Calculated properties

Formula & Symmetry & System & Theory & Remark & Result \\
\hline
NbMoCo6 & P-6m2 & - & SevenNet-l3i5 (machine-learned potential) & - & lowest optical phonon at the zone centre (negative if imaginary) 85.51 cm⁻¹ \\
PbCuZr & #194 & cell parameters taken from GdCuPb & GGA-PBE & doubtful & density of states within about 0.2 eV of the Fermi level 0.654 states/eV per atom \\
Ca2SnZrO6 & Fm-3m & at 20 GPa & GGA-PBE & - & calculated band gap 4.6 eV \\
Ti4ZrN5 & #166 & (10-10) in-plane biaxial strain of -0.8% & GGA-PBE & - & lattice constant a 3.063 Å; lattice constant c 37.15 Å; density 5.860 g/cm³; mean distance to the nearest neighbour 2.137 Å; shortest distance from Zr to its first shell of neighbours 2.245 Å; longest distance from Zr to its first shell of neighbours 2.252 Å \\